DFT results

| Formula | Space group | System | Functional | Remark | Result |
|---|---|---|---|---|---|
| monoclinic InGa$_{2}$Al$_{3}$P$_{6}$(100) slab | C2 | 11.7 Å thick layer | PBEsol | - | electron affinity 4.5 eV |
| gupeiite (triiron silicide) | - | substitutional Co on the Si site, 1-in-8 replacement | r2SCAN | - | density of states within about 0.4 eV of the Fermi level 0.731 states/eV per atom; spin polarisation near the Fermi level -43.71 %; net spin moment of the cell 56.14 μB; largest spin moment on one atom 2.652 μB |
| cubic Mg$_{4}$Bi$_{3}$ | I$\bar{4}$3d | substitutional Ag on the Mg site, 12.5% Ag doping | PBEsol | - | density of states within about 0.4 eV of the Fermi level 0.488 states/eV per atom |
| Hf$_{4}$ZrS$_{4}$Se$_{6}$ | - | substitutional Sb on the Se site (site 4 of 6) in a sheet, 8.33% Sb doping | r2SCAN | doubtful | work function 5.6 eV |
| orthorhombic CsBeF$_{3}$(001) slab | P2$_{1}$2$_{1}$2$_{1}$ | 19.4 Å thick layer | HSE06 | - | ionization energy 8.7 eV |
| W2SiN | P2 | - | PET-MAD-S 1.6 (machine-learned potential) | - | shear modulus (Hill average) 123.7 GPa; Young's modulus (Hill average) 320.5 GPa; Poisson's ratio (Hill average) 0.295; longitudinal speed of sound in a polycrystal 5.677 km/s; transverse speed of sound in a polycrystal 3.059 km/s; elastic Debye temperature 433.8 K |
| rock salt manganese mononitride | - | substitutional Ag on the Mn site, 1-in-16 replacement | PBEsol | not the ground state | substitution energy 4.4 eV |
| monoclinic Zr$_{4}$Zn$_{2}$S(010) slab | C2/m | 9.4 Å thick layer | PBEsol | - | surface energy 1.9 J/m² |